CeBaNa$_2$Cl$_8$ [P2/m] | r²SCAN+rVV10 | volume per atom 27.0 Å3/atom
InRa$_2$O$_3$Cl [P4/nmm] | r²SCAN + spin-orbit coupling | valence-band spin splitting Δ$_v$ 0.00 meV | valence-band spin-splitting strength α$_v$ 0.00 eV Å | spin splitting of the conduction band 0.00 meV | conduction band spin splitting parameter α$_c$ 0.00 eV Å
GaInHf$_4$C$_2$ [P$\bar{6}$m2] | DFT (r2SCAN) | bulk elastic modulus 144 GPa
Al$_3$GaTi$_2$ [Cmmm] | DFT (r2SCAN) | C11 216 GPa | C12 66.7 GPa | C13 72.8 GPa | C22 231 GPa | C23 66.0 GPa | C33 197 GPa
PdCu$_3$K$_2$F$_{12}$ [C2] | DFT (r2SCAN) | distance between the nearest copper and fluorine atoms 1.88 Å | distance between the nearest palladium and fluorine atoms 1.93 Å | distance between the nearest potassium and fluorine atoms 2.74 Å
Ag$_6$SrSb$_2$ [P4/mmm] | DFT (r2SCAN) | DOS(E$_F$) 0.30 per eV per atom
NaTiO$_5$As [P2$_1$/c] | DFT (r2SCAN) | density-of-states mass of conduction electrons 1.6 m_e | effective density of states in the conduction band at 300 K 4.9e+19 cm⁻³ | energy difference between the first and second conduction bands 0.20 eV | effective mass of holes 5.1 m_e | m*$_{DOS}$,h 13 m_e | N$_V$ (300 K) 1.2e+21 cm⁻³
Au$_6$TiSc [Pmm2] | DFT (r2SCAN) | E$_{form}$ -0.52 eV/atom
TaU$_2$S$_6$ [P2$_1$/c] | DFT (r2SCAN) | hole effective mass along the b axis 0.93 m_e | hole effective mass m$_h$* at 20° from the (100) normal 4.1 m_e | hole mass 20° off the c-axis 20 m_e
rhombohedral Tb<sub>2</sub>PtAl<sub>6</sub>Si<sub>4</sub> [R-3m, #166] | DFT (r2SCAN) | mean interband ε″ (800–2500 nm) 18
PdTiAs [Pnma] | DFT (r2SCAN) | volume per atom 15.7 Å3/atom
Li2ReCl6 [R-3] | r²SCAN+rVV10 | E$_{form}$ -1.48 eV/atom
Er$_2$Tl$_3$SbS$_6$ [C2/m] | r²SCAN+rVV10 shifted to the HSE06 gap (remark: 4f levels left out) | theoretical E$_{onset}$ − E$_g$ 0.41 eV | threshold energy for direct absorption of 10 per micrometer 2.30 eV | direct optical absorption coefficient α at λ = 589 nm 6.7 per μm | ideal solar cell efficiency for a 0.5 μm thick absorber with direct absorption only 19.4 %
Rh$_2$Y$_2$Ge [C2/c] | DFT (r2SCAN) | unscreened plasma frequency 3.00 eV | rms Fermi velocity ⟨v_F²⟩^(1/2) 3.28 ×10⁵ m/s | bulk resistivity × electron mean free path 19.3 ×10⁻¹⁶ Ω m² | ħω_p,min 2.17 eV | largest principal value of ω$_p$ 3.75 eV | ρ × λ (best axis) 13.4 ×10⁻¹⁶ Ω m²
VMgLa$_2$O$_6$ [R$\bar{3}$] | r²SCAN+U | J$_s$ 0.098 T
ZnWTi$_2$ [P4/mmm] | DFT (r2SCAN) | reflectance trough wavelength 690 nm | dip reflectivity R$_{dip}$ 55 %
AuLa$_4$ [I4/mmm] | DFT (r2SCAN) | reflectance trough wavelength 630 nm | dip reflectivity R$_{dip}$ 61 %
Zn$_4$Pd$_2$Ba$_3$ [C2/m] | DFT (r2SCAN) | C44 10.0 GPa | C55 12.6 GPa | C66 11.3 GPa | C15 -2.8 GPa | C25 -7.8 GPa | C35 -2.4 GPa
Tl$_2$RbCsBr$_4$ [P2/m] | r²SCAN+rVV10 | energy separation between the two highest valence bands 0.28 eV
SnCr$_2$MgSe$_6$ [R3] | DFT (r2SCAN) | Mg-site V$_{zz}$ 0.42 ×10²¹ V/m² | asymmetry parameter η of the Mg EFG tensor 0.00 | Mg quadrupolar coupling magnitude 2.01 MHz | highest ν$_{NQR}$(Mg) 0.602 MHz | Sn-site V$_{zz}$ 2.30 ×10²¹ V/m² | asymmetry parameter η of the Sn EFG tensor 0.00
Pt$_6$Sc$_5$Y [Cmmm] | DFT (r2SCAN) | reflectivity (450 nm) 21 % | reflectivity (550 nm) 55 % | reflectivity (633 nm) 59 % | reflectivity (650 nm) 61 %
Al$_5$CuIrSr [Imm2] | DFT (r2SCAN) | absorption cross section per unit volume of a small sphere in water from 400 to 700 nm 17 μm²/μm³ | absorption cross section per unit volume of a small sphere in water from 700 to 1350 nm 4.6 μm²/μm³
Ca2NbWN5 [Cmc21] | DFT (r2SCAN) | average atomic basin volume of calcium from Bader analysis 12.1 Å3 | average atomic basin volume of niobium from Bader analysis 10.8 Å3 | average atomic basin volume of tungsten from Bader analysis 11.2 Å3 | average atomic basin volume of nitrogen from Bader analysis 15.3 Å3
IrW$_3$B$_3$ [Cmcm] | DFT (r2SCAN) | interband contribution to ε$_2$ at 3 eV 17 | interband contribution to ε$_2$ at 5 eV 12